crystal; space group; expt.; method; cohesive energy [eV per atom]
RTP (RbTiO(PO4)); -; -; r²SCAN; 5.72
parascandolaite (KMgF3); -; -; r²SCAN+rVV10; 4.70
AlB2-type LuB2; -; -; r²SCAN; 6.30
hcp Y; P63/mmc; cohesive energy = 423 kJ/mol (enthalpy of atomization); r²SCAN; 4.13